Calculated properties

Formula & Space group & System & Theory & Theoretical absorption onset offset E_onset − E_g [eV] & Theoretical Kane parameter E_p for the transition across the lowest direct bandgap [eV] & Difference in optical absorption threshold between polarizations [eV] & Theoretical maximum solar cell efficiency for a film 500 nm thick [%] & Optical constant n at 589 nm & 589 nm birefringence \\
\hline
CuNa2P & Cmcm, #63 & gap: own, wavelength: 589, thickness: 500 & r2SCAN+rVV10 & 0.44 & 0.56 & 0.45 & 19.2 & 2.66 & 1.942 \\